β-Si3N4 (space group P6_3/m, #176) (initial symmetry P63/m) was studied in PET-OMat-S (machine-learned potential), where its energy relative to the P31c phase equals 3.49 meV per atom.